* CoNi5 in P-6m2: r2SCAN elastic constant (C11) 386 GPa, elastic constant (C12) 161 GPa, elastic constant (C13) 121 GPa, elastic constant (C33) 392 GPa, elastic constant (C44) 67.5 GPa
* CuMgAuO4 in Imma: r2SCAN (remark: elastically unstable) elastic constant (C44) 17.0 GPa, elastic constant (C55) -10.4 GPa, elastic constant (C66) 15.1 GPa
* Rb2LiAsO4 in Cmc2_1: r2SCAN elastic constant (C11) 90.1 GPa, elastic constant (C12) 21.5 GPa, elastic constant (C13) 18.2 GPa, elastic constant (C22) 54.5 GPa, elastic constant (C23) 28.0 GPa, elastic constant (C33) 75.1 GPa
* CaNiPdAl5 in Imm2: r2SCAN elastic constant (C11) 136 GPa, elastic constant (C12) 63.1 GPa, elastic constant (C13) 49.0 GPa, elastic constant (C22) 166 GPa, elastic constant (C23) 69.5 GPa, elastic constant (C33) 143 GPa
* Hf2CuAs in P2_1/m: r2SCAN elastic constant (C46) 17.2 GPa
* NiAu2Zn2 in C2/m: r2SCAN elastic constant (C46) -10.6 GPa
* TlCu2O2(SeO4)2 in C2/m: r2SCAN elastic constant (C44) 19.4 GPa, elastic constant (C55) 14.7 GPa, elastic constant (C66) 18.3 GPa, elastic constant (C15) 8.0 GPa, elastic constant (C25) 2.8 GPa, elastic constant (C35) 2.3 GPa
* ordered RhSn0.75Ge0.25 in Pm: r2SCAN elastic constant (C44) 39.7 GPa, elastic constant (C55) 81.5 GPa, elastic constant (C66) 98.5 GPa, elastic constant (C15) -4.4 GPa, elastic constant (C25) -1.6 GPa, elastic constant (C35) 3.4 GPa
* Zr3Zn4Ga2 in C2/m: r2SCAN elastic constant (C44) 96.0 GPa, elastic constant (C55) 65.1 GPa, elastic constant (C66) 95.0 GPa, elastic constant (C15) -11.1 GPa, elastic constant (C25) 10.7 GPa, elastic constant (C35) -20.5 GPa
* Ti4GaGe7 in I-4m2: r2SCAN elastic constant (C11) 244 GPa, elastic constant (C12) 89.4 GPa, elastic constant (C13) 56.2 GPa, elastic constant (C33) 192 GPa, elastic constant (C44) 83.3 GPa, elastic constant (C66) 113 GPa
* La2ZnIn2 in C2/m: r2SCAN elastic constant (C11) 85.3 GPa, elastic constant (C12) 38.3 GPa, elastic constant (C13) 28.2 GPa, elastic constant (C22) 102 GPa, elastic constant (C23) 35.3 GPa, elastic constant (C33) 97.8 GPa
* C22H18N4O4 in P-1: r2SCAN+rVV10 elastic constant (C45) 5.0 GPa, elastic constant (C46) -1.5 GPa, elastic constant (C56) -1.6 GPa
* Y3AgGa12 in P4/mmm: r2SCAN elastic constant (C11) 118 GPa, elastic constant (C12) 49.2 GPa, elastic constant (C13) 54.1 GPa, elastic constant (C33) 90.8 GPa, elastic constant (C44) 34.0 GPa, elastic constant (C66) 34.3 GPa
* C5H5Ag2Cl2NS in P2_1/c: r2SCAN+rVV10 elastic constant (C46) 1.1 GPa
* BaPd2GeAs in I4/mmm: r2SCAN elastic constant (C11) 132 GPa, elastic constant (C12) 58.4 GPa, elastic constant (C13) 60.7 GPa, elastic constant (C33) 115 GPa, elastic constant (C44) 44.5 GPa, elastic constant (C66) 27.1 GPa
* RbHoS2 in R-3m: r2SCAN+rVV10 elastic constant (C11) 97.9 GPa, elastic constant (C12) 26.1 GPa, elastic constant (C13) 28.5 GPa, elastic constant (C33) 89.8 GPa, elastic constant (C44) 31.4 GPa, elastic constant (C14) 12.0 GPa
* La6Ir2O in P2_1/c: r2SCAN elastic constant (C11) 77.8 GPa, elastic constant (C12) 42.6 GPa, elastic constant (C13) 37.3 GPa, elastic constant (C22) 93.5 GPa, elastic constant (C23) 38.6 GPa, elastic constant (C33) 75.3 GPa
* D022 hafnium trialuminide in I4/mmm: r2SCAN elastic constant (C11) 205 GPa, elastic constant (C12) 95.0 GPa, elastic constant (C13) 50.5 GPa, elastic constant (C33) 229 GPa, elastic constant (C44) 102 GPa, elastic constant (C66) 139 GPa
* Zr2ZnB2 in Cmmm: r2SCAN elastic constant (C44) 145 GPa, elastic constant (C55) 183 GPa, elastic constant (C66) 139 GPa
* SrBiGaO5 in C2/c: r2SCAN (remark: elastically unstable) elastic constant (C11) 145 GPa, elastic constant (C12) 60.1 GPa, elastic constant (C13) 54.3 GPa, elastic constant (C22) 221 GPa, elastic constant (C23) 70.3 GPa, elastic constant (C33) 164 GPa
* C6H8BaN6O8 in P-1: r2SCAN+rVV10 elastic constant (C11) 39.1 GPa, elastic constant (C12) 26.2 GPa, elastic constant (C13) 28.1 GPa, elastic constant (C22) 44.6 GPa, elastic constant (C23) 31.1 GPa, elastic constant (C33) 94.2 GPa
* Sr2IrIn2 in C2/m: r2SCAN elastic constant (C44) 27.7 GPa, elastic constant (C55) 24.9 GPa, elastic constant (C66) 19.6 GPa, elastic constant (C15) -2.2 GPa, elastic constant (C25) 7.1 GPa, elastic constant (C35) -0.8 GPa
* ZnMn2CrO6 in P1: r2SCAN+U elastic constant (C44) 54.4 GPa, elastic constant (C55) 64.6 GPa, elastic constant (C66) 95.5 GPa, elastic constant (C14) -6.4 GPa, elastic constant (C15) 9.2 GPa, elastic constant (C16) 11.9 GPa
* Sr2Pt2Zn3 in C2/m: r2SCAN elastic constant (C44) 51.0 GPa, elastic constant (C55) 29.1 GPa, elastic constant (C66) 25.8 GPa, elastic constant (C15) -5.1 GPa, elastic constant (C25) 8.3 GPa, elastic constant (C35) 13.0 GPa
* Sr2Zn3Ga5 in Ibam: r2SCAN elastic constant (C44) 48.2 GPa, elastic constant (C55) 43.3 GPa, elastic constant (C66) 42.8 GPa
* HfNb5 in Cmmm: r2SCAN elastic constant (C11) 198 GPa, elastic constant (C12) 144 GPa, elastic constant (C13) 120 GPa, elastic constant (C22) 213 GPa, elastic constant (C23) 121 GPa, elastic constant (C33) 230 GPa
* BaMnCm2S5 in I4/mcm: r2SCAN elastic constant (C11) 105 GPa, elastic constant (C12) 49.1 GPa, elastic constant (C13) 38.7 GPa, elastic constant (C33) 116 GPa, elastic constant (C44) 32.3 GPa, elastic constant (C66) 39.9 GPa
* La2CuScS5 in Cmc2_1: r2SCAN elastic constant (C11) 167 GPa, elastic constant (C12) 50.5 GPa, elastic constant (C13) 54.8 GPa, elastic constant (C22) 128 GPa, elastic constant (C23) 55.9 GPa, elastic constant (C33) 127 GPa
* Cu5Zn4Te3O18 in C2/c: r2SCAN elastic constant (C11) 187 GPa, elastic constant (C12) 104 GPa, elastic constant (C13) 82.4 GPa, elastic constant (C22) 267 GPa, elastic constant (C23) 102 GPa, elastic constant (C33) 207 GPa
* MoIr2 in Pnma: r2SCAN elastic constant (C11) 591 GPa, elastic constant (C12) 223 GPa, elastic constant (C13) 213 GPa, elastic constant (C22) 681 GPa, elastic constant (C23) 210 GPa, elastic constant (C33) 597 GPa
* Zr2PtAu in P2_1/m: r2SCAN elastic constant (C46) 2.6 GPa
* LaY2ScS4 in P2/m: r2SCAN elastic constant (C44) 74.2 GPa, elastic constant (C55) 74.8 GPa, elastic constant (C66) 49.5 GPa, elastic constant (C15) -34.6 GPa, elastic constant (C25) 33.8 GPa, elastic constant (C35) 0.1 GPa